HSE06@PBE gives a free-standing 2D crystal of Sn3Se5S (remark: doubtful) an IP of 6.47 eV. GGA-PBEsol gives the (100) surface of In2Al3As5 [Imm2] (4.1 Å film) an IP of 5.45 eV. GGA-PBE predicts that a BaTeS2(100) slab [P-42_1m, #113] (slab thickness = 10.8 Å) has an IP of 5.05 eV. GGA-PBEsol gives a β-Si3N4(0001) slab [P6_3/m, #176] (slab thickness = 5.8 Å) an IP of 6.24 eV. PBE0@PBE predicts that the (001) surface of monoclinic ZrO2 [P21/c] (10.4 Å film) has an IP of 8.63 eV. GGA-PBE predicts that a Pb4SSe3(110) slab [P4/mmm, #123] (slab thickness = 15.1 Å) has an IP of 4.35 eV. HSE06@PBE predicts that a free-standing 2D crystal of Ga2TeSe [R3m, #160] (2-layer stack) (remark: doubtful) has an IP of 5.21 eV. GGA-PBEsol gives a monoclinic Ga2O3(100) slab (slab thickness = 18.2 Å) an IP of 7.08 eV. GGA-PBEsol predicts that the (010) surface of MgZn3O4 [Amm2] (7.8 Å film) (remark: doubtful: the cell's symmetry or starting geometry may have kept it from a lower structure) has an IP of 5.93 eV. HSE06@PBE predicts that the (10-10) surface of wurtzite AlN [P63mc] (8.1 Å film) has an IP of 6.54 eV. As measured, AlN (P63mc) has an ionisation energy of 9.5 eV (air-exposed epitaxial film, unchanged after sputter and anneal, synchrotron ARUPS). r²SCAN predicts that the (001) surface of AgAsO2 [C2] (12.6 Å film) has an IP of 5.25 eV. PBEsol+D3 gives a Ga5P2As3(010) slab [Cm, #8] (slab thickness = 5.9 Å) an IP of 5.18 eV. LAK predicts that a free-standing 2D crystal of ZrPtS2Se2 (remark: doubtful) has an IP of 6.08 eV. PBE0@PBE gives a HfGeTe4(110) slab [Cmc2_1, #36] (slab thickness = 7.7 Å) an IP of 5.46 eV. PBEsol+D3(BJ) gives the (100) surface of CdZnO2 [Pmn21] (5.1 Å film) an IP of 5.60 eV. HSE gives a free-standing 2D crystal of ZrV2O6H2 an IP of 8.79 eV. HSE06@PBE gives a free-standing 2D crystal of HfSSe [P3m1, #156] (5-layer stack) (remark: doubtful: the k-mesh, or the interpolation on it, may be too coarse) an IP of 6.16 eV. PBE+D3(BJ) gives a sheet of Sn2SSe3 [P21/m] (1 layer) an IP of 5.97 eV. HSE06@PBE predicts that a (0001)-oriented slab of LiNbO3 (ca. 9 Å thick, outermost lithium exchanged for potassium) has an IP of 4.51 eV. GGA-PBEsol predicts that a SnSiO4(100) slab [P-42_1m, #113] (slab thickness = 4.5 Å) has an IP of 7.98 eV. GGA-PBE gives a free-standing 2D crystal of PtZnO2 [P4/nmm, #129] (3-layer stack) an IP of 5.74 eV. LDA gives a β-Ge3N4(0001) slab (slab thickness = 7.7 Å) an IP of 6.25 eV. r2SCAN+D3(BJ) predicts that a free-standing 2D crystal of beta-InSe (2-layer stack) has an IP of 5.95 eV. HSE06@PBE gives a free-standing 2D crystal of W2S3Se [Pm, #6] (3-layer stack) (remark: doubtful) an IP of 5.44 eV. HSE06@PBE gives a SrSnSe2(11-20) slab [R-3m, #166] (slab thickness = 8.8 Å) an IP of 4.46 eV. GGA-PBEsol gives a MgLiP(10-10) slab [P-62m, #189] (slab thickness = 11.3 Å) an IP of 3.83 eV. PBE+rVV10L gives a sheet of As2Se3 [C2/m] (3 layers) an IP of 5.16 eV. GGA-PBEsol predicts that a Zn4SSe2Te(11-20) slab [P3m1, #156] (slab thickness = 6.1 Å) has an IP of 5.77 eV. HSE03 predicts that an In3Al2PAs4(010) slab [Cm, #8] (slab thickness = 8.4 Å) has an IP of 5.51 eV. HSE06@PBE predicts that a free-standing 2D crystal of SnS2 has an IP of 7.31 eV. GGA-PBE predicts that a SrBiO2Br(100) slab [Cmcm, #63] (slab thickness = 8.8 Å) has an IP of 5.69 eV. vdW-DF2 gives a Na3Cl2I(10-10) slab [P-3m1, #164] (slab thickness = 11.0 Å) an IP of 5.82 eV.